Computed values

ordered Ge0.125Si0.875 (Pm) by PBEsol → theoretical energy separation between the highest filled and lowest empty states 0.198 eV
In5AlAs2Sb4 (P3m1), S-for-Sb substitution (site 3 of 4), on 1 of 16 sublattice sites by AM05 → theoretical energy separation between the highest filled and lowest empty states 0.000 eV
Ga3PSb2 (P3m1), neutral antisite P on the Ga sublattice (site 1 of 6), 36-site supercell by HSE06 (remark: doubtful: the step to a band edge, which was taken from another method's bands, may not hold here) → theoretical energy separation between the highest filled and lowest empty states 0.000 eV
InGaSe2 (P-3m1), Si substituting for Ga, under -1.2% of biaxial strain in the (0001) plane, 1 in 8 by PBE+D4 → theoretical energy separation between the highest filled and lowest empty states 0.000 eV
ordered In0.25Al0.75As0.25Sb0.75 (R3m), Se-for-Sb substitution (next to 1 Al and 3 In), 16.7% Se doping by r²SCAN → theoretical energy separation between the highest filled and lowest empty states 0.000 eV
bismuth telluride chloride (BiTeCl) (P63mc), Sb-for-Te substitution, 12.5% Sb-doped, at a (0001) biaxial strain of +4.5% (ordered structure's axes) by PBE+D3(BJ) → theoretical energy separation between the highest filled and lowest empty states 0.000 eV
In2Ga3AlSb6 (P3m1), Ge-for-In substitution (site 2 of 2), on 1 of 6 sublattice sites by optB88-vdW → theoretical energy separation between the highest filled and lowest empty states 0.000 eV
K5CuSb2 (R-3m), Ge-for-Sb substitution, at a (0001) biaxial strain of +1.2% (ordered structure's axes), site fraction 1/8 by HSE06 → theoretical energy separation between the highest filled and lowest empty states 0.605 eV, net magnetic moment of the simulation cell (spin only) 1 μ_B, maximum site-projected spin moment 0.220 μ_B